With r2SCAN+U, we obtain for V3(PO4)2 (C2/m) a formation enthalpy of -2.5 eV per atom.

With r2SCAN, we obtain for Ca₃MnGe₄As₂ (P3̄m1) a formation enthalpy of -0.7 eV per atom.

Calculations on bcc elemental iron (Im3̄m) with r2SCAN yield a formation enthalpy of 0.0 eV per atom.

With r2SCAN, we obtain for La2MoO6 (Pm) (no spin) a formation enthalpy of -2.8 eV per atom.